Computed values

GGA-PBE predicts that a (110)-oriented film of ruthenium aluminide (about 11 Å thick, with Ta for the outermost Al) (remark: doubtful) has a density of states within about 0.2 eV of the Fermi level of 0.705 states/eV per atom.

MACE-MPA-0+D3(BJ) (machine-learned potential) predicts that Zn substituting for Ga (site 1 of 2) in InGaAlP3 in P3m1 (1 in 6) has a substitution energy of 0.53 eV.

HSE06@PBE gives tetragonal zirconium oxysulfide in P4/nmm a calculated smallest direct gap of 1.902 eV.

LDA gives Cl on the O site (Cl(O)) (2-fold site) in titanium dioxide in I4/mmm (12.5% Cl) a calculated widest gap near the Fermi level of 1.188 eV and a calculated gap between filled and empty levels of 0.000 eV. Experimentally, undoped TiO2 (phase not stated) has a band gap of 3.0 eV (298 K).